ScAgSe$_2$ in P$\bar{3}$m1 | mBJ | directionally averaged hole effective mass (harmonic mean) 0.359 mₑ
ordered Al$_{0.5}$Ga$_{0.5}$VO$_4$ in Cm, keeping the AlGaNb$_2$O$_8$ lattice | r²SCAN (remark: doubtful: two programs disagree under PBEsol) | directionally averaged hole effective mass (harmonic mean) 2.717 mₑ
wurtzite cadmium monosulfide, +1% strain along the [1$\bar{1}$00] axis, no transverse cell relaxation | mBEEF | directionally averaged hole effective mass (harmonic mean) 0.528 mₑ | strain energy per atom 0.266 meV/atom | axial stress under uniaxial loading (tensile positive) 0.811 GPa [experimental value: unstrained CdS (P63mc): hole mass = 0.8 m_e (300 K)]
Rb2LaSbTe3S in Pm | GGA-PBEsol (remark: doubtful) | directionally averaged hole effective mass (harmonic mean) 0.724 mₑ
Mg$_3$NiO$_4$ in Cmmm | HSE | directionally averaged hole effective mass (harmonic mean) 1.841 mₑ | Hill-averaged shear modulus G$_H$ 127.1 GPa | Young's modulus (Voigt–Reuss–Hill average) 307.8 GPa | maximum site-projected spin moment 1.735 μ_B | isotropic Poisson ratio (VRH) 0.211 | longitudinal sound speed in the polycrystalline material 8.873 km s⁻¹
Zn$_3$PbTe$_4$ in P$\bar{4}$3m | EV93 (remark: doubtful: the gap is so narrow that the bands may be inverted) | directionally averaged hole effective mass (harmonic mean) 0.553 mₑ
InAl5AsSb5 in P3m1 | GGA-PBEsol | directionally averaged hole effective mass (harmonic mean) 0.145 mₑ
monoclinic PbN₃Br in No. 11 | GGA-PBEsol | directionally averaged hole effective mass (harmonic mean) 1.238 mₑ | Hill-averaged shear modulus G$_H$ 19.55 GPa | Young's modulus (Voigt–Reuss–Hill average) 51.18 GPa | median optical transition energy 4.933 eV | isotropic Poisson ratio (VRH) 0.309
ScBr$_2$I in C2/m, (001)-plane biaxial strain: +2.4%, cell clamped out of plane | DFT-LDA | directionally averaged hole effective mass (harmonic mean) 0.893 mₑ
InGaAlS$_3$ in Cm | r²SCAN+D3(BJ) | directionally averaged hole effective mass (harmonic mean) 1.022 mₑ
C$_6$H$_{18}$Si$_2$S in C2/c | r²SCAN+rVV10 (remark: doubtful) | directionally averaged hole effective mass (harmonic mean) 6.552 mₑ
cadmium orthogermanate (Cd$_2$GeO$_4$) in Pbam | r²SCAN | directionally averaged hole effective mass (harmonic mean) 1.986 mₑ | Hill-averaged shear modulus G$_H$ 59.21 GPa | Young's modulus (Voigt–Reuss–Hill average) 159.5 GPa | isotropic Poisson ratio (VRH) 0.347 | longitudinal sound speed in the polycrystalline material 5.845 km s⁻¹
willemite-II trisilicon tetranitride in I$\bar{4}$3d, under biaxial strain of +1% in the (001) plane | GGA-PBEsol (remark: doubtful) | directionally averaged hole effective mass (harmonic mean) 1.322 mₑ
lead thiosilicate (Pb$_2$SiS$_4$) in P2$_1$/m | MS-B86bl (remark: doubtful) | directionally averaged hole effective mass (harmonic mean) 0.725 mₑ
Bi2InS4I in C2/m, -1.5% biaxial strain in the (001) plane | GGA-PBEsol | directionally averaged hole effective mass (harmonic mean) 0.637 mₑ | strain energy per atom 3.174 meV/atom | average in-plane normal stress (+ tensile, − compressive) -1.254 GPa
PbCdSe$_2$ in P6$_3$mc, under uniaxial strain of -3% in the [11$\bar{2}$0] direction | GGA-PBEsol | directionally averaged hole effective mass (harmonic mean) 0.259 mₑ | strain energy per atom 2.732 meV/atom | axial stress under uniaxial loading (tensile positive) -0.944 GPa
CaAgTeF in P4/nmm, -0.5% uniaxial strain along [001] | GGA-PBEsol (remark: doubtful) | directionally averaged hole effective mass (harmonic mean) 0.417 mₑ
carbon diselenide (CSe$_2$) in P4$_2$/mnm | r²SCAN+D3(BJ) (remark: doubtful) | directionally averaged hole effective mass (harmonic mean) 1.124 mₑ
SbSe$_2$ in C2/m, under biaxial strain of +1% in the (001) plane | DFT-LDA | directionally averaged hole effective mass (harmonic mean) 0.207 mₑ
Li$_2$AgF$_3$ in P$\bar{3}$m1, under an applied pressure of 3 GPa | EV93 (remark: doubtful) | directionally averaged hole effective mass (harmonic mean) 3.072 mₑ
Cs$_3$SF in Pm$\bar{3}$m | TM | directionally averaged hole effective mass (harmonic mean) 0.866 mₑ | median optical transition energy 5.927 eV
CFN in P4/nmm | rVV10 (remark: doubtful) | directionally averaged hole effective mass (harmonic mean) 2.483 mₑ
keatite (silicon(IV) oxide), under uniaxial strain of -3% in the [110] direction | r²SCAN (remark: doubtful) | directionally averaged hole effective mass (harmonic mean) 2.794 mₑ
ScGaH$_4$F$_2$ in I4/mmm | GGA-PBEsol (remark: doubtful) | directionally averaged hole effective mass (harmonic mean) 0.500 mₑ
SrSbAsO$_6$ in P$\bar{3}$1c | r²SCAN (remark: doubtful) | directionally averaged hole effective mass (harmonic mean) 4.609 mₑ
Ba$_2$SOCl$_2$ in C2, keeping the Ca$_2$SOCl$_2$ lattice | DFT-LDA (remark: doubtful) | directionally averaged hole effective mass (harmonic mean) 1.495 mₑ
orthorhombic Pb₃SSeTe in No. 44 | r²SCAN | directionally averaged hole effective mass (harmonic mean) 0.131 mₑ
Mg2V2O7 in P-1, -1% uniaxial strain along [010] | r²SCAN | directionally averaged hole effective mass (harmonic mean) 2.551 mₑ | strain energy per atom 0.433 meV/atom | axial stress under uniaxial loading (tensile positive) -1.146 GPa
ordered Ba$_{0.5}$Sr$_{0.5}$Sc$_2$O$_4$ in P1 | GGA-PBEsol (remark: doubtful) | directionally averaged hole effective mass (harmonic mean) 3.544 mₑ
ordered Rb$_{0.5}$K$_{0.5}$P$_3$ in P4/mcc | r²SCAN (remark: doubtful) | directionally averaged hole effective mass (harmonic mean) 0.606 mₑ
Na$_2$CaGe in Fm$\bar{3}$m | OFR2 (remark: doubtful: the gap is so narrow that the bands may be inverted) | directionally averaged hole effective mass (harmonic mean) 0.086 mₑ
SrHgS$_2$O$_8$ in R$\bar{3}$ | GGA-PBEsol (remark: doubtful) | directionally averaged hole effective mass (harmonic mean) 2.403 mₑ